Simulation summary

| compound | space group | case | method | remark | result |
|---|---|---|---|---|---|
| lanthanum zinc oxide (La2ZnO4) | Pnma | (210)-oriented surface | r²SCAN+D4 | - | surface formation energy 0.8 J/m2 |
| barium tetragermanate | P321 | - | r²SCAN, without spin-orbit coupling, over all directions | - | effective mass of electrons 0.39 m0 |
| Sc5O7 | C2/m | - | r²SCAN+rVV10 | - | ρ 4.30 g cm⁻³; E_hull (compound itself excluded from the hull) 44 meV/atom; atomization energy per atom 7.18 eV/atom; DOS at the Fermi level 0.11 per eV per atom |
| CrP2Se6 | R3 | - | r²SCAN+rVV10 | - | net magnetic moment μ 0.2 μB/atom |
| ScZr3N | Pm-3m | (100) surface | the study of a molecule's splitting in DFT (r²SCAN, on a path from the gas that only a learned potential relaxed) | on the ScZr side of (100) | H2 dissociation barrier starting from the gas-phase molecule at the r2SCAN level 0 eV |
| copper mercury aluminum selenide (CuHg2AlSe4) | I-4 | - | r²SCAN+rVV10 | - | net magnetic moment μ 0.0 μB/atom |
| KMnAs | P4/nmm | - | r2SCAN | - | ρ 3.78 g cm⁻³; E_hull (compound itself excluded from the hull) -155 meV/atom; atomization energy per atom 3.01 eV/atom |
| KAsO2NH | R-3 | - | r2SCAN | - | net magnetic moment μ 0.0 μB/atom |